Q: What does DFT (PBEsol) give for Ca6GaAl (space group I4/mmm)?
A: The density of states within about 0.2 eV of the Fermi energy is 0.789 states/eV per atom, the Voigt–Reuss–Hill shear modulus is 17.99 GPa, the Young's modulus E in the Hill approximation is 43.66 GPa, the C$_{11}$ is 49.67 GPa, the C$_{12}$ is 10.45 GPa and the C$_{13}$ is 18.39 GPa.

Q: What does DFT (PBEsol) give for the (001) facet of CoNi$_{2}$ (space group Immm) (3.7 Å thick film)?
A: The surface energy per unit area is 2.76 J m⁻².

Q: What does DFT (r2SCAN) give for the (110) facet of Zr$_{2}$RuZn (space group P4/mmm) (4.6 Å thick film)?
A: The density of states within about 0.2 eV of the Fermi energy is 1.011 states/eV per atom.

Q: What does DFT (PBEsol) give for the point defect F$_\text{i}^{0}$ in SrMoF$_{6}$ (space group P312) (periodic cell with 24 atoms) (remark: doubtful: two programs disagree under PBEsol)?
A: The net μ$_{spin}$ per cell is 5 μB.

Task: estimate the DFT (r2SCAN) result for the point defect Hf$_\text{Mo}$ (next to 2 Mo and 6 V) in V$_{3}$Mo$_{4}$ (space group R$\bar{3}$) (1 out of 16).
Answer: length of lattice vector a 11.55 Å, c lattice constant 5.337 Å, ⟨d$_{NN}$⟩ (dopant site, 8-fold coordination) 2.748 Å and relative change in mean atomic volume 1.332 %

Task: estimate the DFT (PBEsol) result for the point defect v$_\text{Zn}^{0}$ (4-fold site) in Zn$_{2}$TiO$_{4}$ (space group Imma) (28-atom simulation cell, with respect to the elemental phases) (remark: doubtful).
Answer: formation energy E$_{f}$ 5.22 eV

Task: estimate the DFT (PBEsol) result for Hf$_{4}$NbC$_{5}$ (space group I4/m).
Answer: density of states within about 0.4 eV of the Fermi energy 0.215 states/eV per atom

Q: What does PBEsol+D3 give for Sr$_{4}$SiGeF$_{16}$ (space group C2/m) (remark: doubtful: it includes the strain energy of another functional's geometry)?
A: The enthalpy of mixing ΔH$_{mix}$ from the C2/m end members Sr$_{2}$SiF$_{8}$ and Sr$_{2}$GeF$_{8}$ is 1.890 meV atom⁻¹.

Task: estimate the hybrid DFT (HSE06) result for the point defect S$_\text{C}$ (site 6 of 6) in Ge$_{3}$Si$_{5}$C$_{6}$ (space group P1) (1 out of 12) (remark: doubtful: the cell isn't fully relaxed).
Answer: substitution energy E$_{sub}$ 2.35 eV

Task: estimate the MS-B86bl result for the point defect Pd$_\text{Ca}$ in CaCu$_{2}$O$_{3}$ (space group Pmmn) (1 out of 8).
Answer: density of states within about 0.4 eV of the Fermi energy 0.308 states/eV per atom

Task: estimate the vdW-DF2 result for the point defect Al$_\text{Cr}$ in CrSnO$_{2}$ (space group P6$_{3}$/mmc) (1 out of 8) (remark: doubtful: it includes the strain energy of another functional's geometry).
Answer: substitution energy E$_{sub}$ -2.36 eV

Task: estimate the r2SCAN+D4 result for a neutral As vacancy (site 2 of 2) in AsSeS (space group P1) (36-atom cell, from the pure elements) (remark: doubtful).
Answer: formation energy E$_{f}$ 1.16 eV

Task: estimate the hybrid DFT (HSE06) result for Cd$_{4}$HgS$_{2}$Se$_{3}$ (space group P1).
Answer: length of lattice vector a 4.276 Å, b-axis length 6.043 Å and c lattice constant 11.32 Å

Task: estimate the hybrid DFT (HSE06) result for Cu substituting for Sn in PbSnS2 (space group R-3m) (12.5% Cu).
Answer: computed widest band gap in the vicinity of the Fermi level 0.463 eV and computed energy gap between occupied and unoccupied states 0.000 eV
In the lab, undoped PbSnS2 (Pnma) shows an optical gap of 1.05 eV.

Task: estimate the rev-vdW-DF2 result for the (100) surface of CaAg3In (space group I4mm) (8.2 Å film).
Answer: computed VBM–CBM gap 0.00 eV

Q: What does MACE-MPA-0 (machine-learned potential) give for the point defect Ni$_\text{Co}$ in Hf$_{3}$Co$_{2}$Zn$_{3}$ (space group P31m) (1 out of 6)?
A: The substitution energy E$_{sub}$ is -0.21 eV.